Computed values

Within hybrid DFT (HSE06), Cu3TeI in Pmm2 is found to have a computed band gap Eg of 1.23 eV. CdInGaTe4 in I-4 was studied in hybrid DFT (HSE06), where its computed band gap Eg equals 1.86 eV. Y3Si2 in P4/mbm was studied in DFT (PBE), where its computed band gap Eg equals 0.00 eV. Within hybrid DFT (HSE06), H3F6N in P2_1 is found to have a computed band gap Eg of 9.32 eV. alpha-ZrNI in Pmmn was studied in DD-r2SCANH with spin-orbit coupling, where its computed band gap Eg equals 2.53 eV. Rb2SiP2 in Ibam was studied in DD-r2SCANH with spin-orbit coupling, where its computed band gap Eg equals 2.56 eV. monoclinic ZrNa2Cl6 was studied in hybrid DFT (HSE06), where its computed band gap Eg equals 4.89 eV. RbIBr2 in R-3m was studied in DD-r2SCANH with spin-orbit coupling, where its computed band gap Eg equals 3.51 eV. WSnO4 in P2_1/c was studied in r2SCAN+rVV10, where its computed band gap Eg equals 2.58 eV. Experiment gives WSnO4 (β, P213) a band gap of 2.7 eV (approximate). Within r2SCAN+rVV10, InZnNaCl4 in Pnma is found to have a computed band gap Eg of 4.01 eV. MgCs2Cl4 in Pnma was studied in hybrid DFT (HSE06), where its computed band gap Eg equals 6.52 eV. CuLi2As in F-43m was studied in hybrid DFT (HSE06), where its computed band gap Eg equals 1.43 eV. Within DD-r2SCANH with spin-orbit coupling, elpasolite BiNaCs2Br6 is found to have a computed band gap Eg of 4.26 eV. PbGeO3 in R-3 was studied in hybrid DFT (HSE06), where its computed band gap Eg equals 3.86 eV. Experimentally, PbGeO3 (phase not stated) has an optical gap of 3.94 eV (powder, nanostructure, flower-like microstructures of nanorods 100-300 nm wide, optical absorption edge). Within hybrid DFT (HSE06), MgBi2PbTe5 in P3m1 is found to have a computed band gap Eg of 1.33 eV. Within hybrid DFT (HSE06), Sn3TeI2Br2 in P-3m1 is found to have a computed band gap Eg of 1.54 eV. Within hybrid DFT (HSE06), LuNaKF5 in Ama2 is found to have a computed band gap Eg of 8.45 eV. Within DD-r2SCANH with spin-orbit coupling, GeTeS in I2_12_12_1 is found to have a computed band gap Eg of 1.49 eV. ZnLaPO in R-3m was studied in GW (G0W0 from r2SCAN), where its computed band gap Eg equals 2.09 eV. When ZnLaPO (P4/nmm) is measured, the band gap is 1.5 eV (approximate). PdZnBi2O6 in P2_1/c was studied in hybrid DFT (HSE06), where its computed band gap Eg equals 1.76 eV. Cu2PmLiAs2 in P-3m1 was studied in hybrid DFT (HSE06) (remark: 4f levels left out), where its computed band gap Eg equals 0.00 eV. BiHo2TbO3 in C2/m was studied in DFT (r2SCAN) (remark: 4f levels left out), where its computed band gap Eg equals 0.48 eV. Li2SeI6 in C2/m was studied in HSE06 with spin-orbit coupling, where its computed band gap Eg equals 1.45 eV. Within hybrid DFT (HSE06), NbNaO2 in P6_3/mmc is found to have a computed band gap Eg of 2.25 eV.